Computed values

Ru(CH<sub>3</sub>)F<sub>4</sub> adsorbate on RuAl(100), Al-terminated was studied in rev-vdW-DF2, where its shortest Ru–Al bond length between adsorbate and surface equals 2.72 angstrom, its shortest F–Al bond length between adsorbate and surface equals 1.79 angstrom, its intra-adsorbate Ru–C bond length equals 2.06 angstrom, its intra-adsorbate C–H bond length equals 1.10 angstrom and its intra-adsorbate Ru–F bond length equals 2.13 angstrom.